With r2SCAN, we obtain for monoclinic SnZrPb₂Se₆ [Cm, no. 8] an electron effective mass of 0.61 m_e. With PBE+U, we obtain for Mg3GeO4 [C2/m] an electron effective mass of 0.81 m_e. With PBE+rVV10L, we obtain for a two-dimensional crystal of Bi₂Te₂Se (biaxially strained in plane by +1.5%) an electron effective mass of 0.09 m_e. Calculations on hexagonal ZrSiC₂ [P6₃mc, no. 186] (-0.75% (0001) biaxial strain) with PBE yield an electron effective mass of 0.49 m_e. Calculations on beta-quartz SiO₂ with GLLB-SC yield an electron effective mass of 0.56 m_e. Experimentally, SiO2 (amorphous) has an electron mass of 0.5 m_e (film, tunnelling effective mass, thermally grown thin oxide, Fowler-Nordheim tunnelling). With PBEsol, we obtain for Ge3Si3N8 [R3] (+2% biaxial strain in the (10-10) plane, other dimensions held) an electron effective mass of 0.32 m_e. Calculations on cubic TiBaO₃ (sheared by +0.75% between the [001] and [110] axes) with PBEsol yield an electron effective mass of 0.55 m_e. As measured, unstrained TiBaO3 (phase not stated) has an electron mass of 10 m_e (smallest effective mass, slightly oxygen-deficient). With PBEsol+U, we obtain for a sheet of NiV2O6 (+0.5% biaxial strain in its plane) an electron effective mass of 1.16 m_e.